First-principles data

When a substitutional copper impurity at the silicon site in 3C-carborundum (in its lowest form at each charge) is calculated with DD-r²SCAN (remark: the spin is unsure; not checked against measurements), the algebraically smallest eigenvalue of P_ij, the elastic dipole tensor, in the -1 charge state with E_F at the valence-band edge (positive if the crystal expands) is 3.0 eV, the middle eigenvalue of the elastic dipole tensor, charge state -1, E_F at the valence band maximum (positive for lattice expansion) is 3.0 eV and the largest elastic dipole eigenvalue at charge -1, Fermi energy at the valence-band maximum (positive if the lattice expands) is 10.8 eV.